Calculated properties

Within vdW-DF3-opt2, GeSi7 (No. 166) (+1.6% biaxial strain parallel to (0001)) is found to have a volume of 23 Å³/atom.
Within HSE06, Ga2Al4P5As (No. 156) is found to have a lattice constant a of 3.888 Å, a lattice constant c of 19.05 Å, a density of 3.177 g/cm³, a mean distance to the nearest neighbour of 2.372 Å, a shortest distance from Al to its first shell of neighbours of 2.365 Å and a longest distance from Al to its first shell of neighbours of 2.409 Å.
Within BLYP, Hf6RuRh (No. 139) is found to have a volume of 20 Å³/atom.
Zr8In4GaSn3 (No. 139) was studied in WC (remark: doubtful), where its density of states within about 0.4 eV of the Fermi level equals 0.627 states/eV per atom.